CHN5O3 in Cc was studied in r2SCAN+rVV10 shifted to the HSE06 gap, where its nc(589 nm) equals 1.63, its refractive index for 589 nm light polarised parallel to the b-axis equals 1.80 and its refractive index at 589 nm normal to the bc plane equals 1.95. Within r2SCAN shifted to the HSE06 gap, Sr2DyBiO6 in R-3 (remark: 4f levels left out) is found to have a photon energy at which the direct absorption coefficient reaches 1 μm⁻¹ of 4.22 eV, a computed excess of the optical onset over the energy gap of 0.34 eV, a photon energy at which the direct absorption coefficient reaches 10 μm⁻¹ of 4.48 eV, a direct contribution to the absorption coefficient at 589 nm of 0.00 per μm and an ideal solar cell efficiency η (thickness L = 0.5 μm, direct absorption) of 0.0 %. Within r2SCAN, Mg2In9Bi in P4/mmm is found to have an atomic volume of 25.6 Å3/atom. CsScO2 in I-42d was studied in r2SCAN with spin–orbit coupling, where its valence-band spin splitting equals 0.00 meV and its spin splitting of the conduction band equals 0.00 meV. TlCa2BiCl8 in P2/m was studied in r2SCAN shifted to the HSE06 gap with spin–orbit coupling, where its principal refractive index at 589 nm (axis nearly normal to the ab plane) equals 1.97, its refractive index for 589 nm light polarised parallel to the b-axis equals 1.98 and its index of refraction at 589 nm along a principal axis tilted 4° from a equals 1.98. Within r2SCAN+U, Li2NiBr4 in Cmmm is found to have a largest on-site spin moment (sphere-integrated) of 1.64 Bohr magnetons. Within r2SCAN with spin–orbit coupling, Rb4TeS in P4/mmm is found to have a valence-band spin splitting of 0.00 meV, a spin-splitting parameter α of the valence band of 0.00 eV Å, a spin splitting of the conduction band of 0.00 meV and a SOC-induced spin-splitting parameter α (conduction band) of 0.00 eV Å. Within r2SCAN, Ga2Si2O7 in C2/m is found to have a number of 4s electrons per gallium atom in filled states of 0.5, a centre of gravity of the occupied Ga 4s states with respect to the top of the valence band of -5.98 eV, a number of 4p electrons per gallium atom in filled states of 0.7, a centre of gravity of the occupied Ga 4p states with respect to the top of the valence band of -3.78 eV, a number of 3p electrons per silicon atom in filled states of 0.9 and a centre of gravity of the occupied Si 3p states with respect to the top of the valence band of -4.33 eV. Within r2SCAN with spin–orbit coupling, Na2CoO3 in C2/m is found to have a MAE per unit volume of 0.34 MJ/m³ and a magnetocrystalline energy of 0.13 meV per magnetic atom. Within r2SCAN+rVV10, Rb4LaCe3Te8 in R-3m is found to have a shortest Ce–Te distance of 3.22 Å, a shortest La–Te distance of 3.24 Å and a shortest Rb–Te distance of 3.64 Å. C20H20Br4O8 in P-1 was studied in r2SCAN+rVV10 shifted to the HSE06 gap, where its long-wavelength limit of the optical refractive index n∞ equals 1.89, its electronic dielectric constant equals 3.57, its index of refraction n for 589 nm light equals 2.45, its birefringence in the long-wavelength limit equals 0.597, its double refraction for 589 nm light equals 1.813 and its photon energy at which the direct absorption coefficient reaches 1 μm⁻¹ equals 2.25 eV. Te6O11Br2 in Cmcm was studied in r2SCAN+rVV10, where its shortest Te–O distance equals 1.90 Å and its shortest Te–Br distance equals 3.11 Å.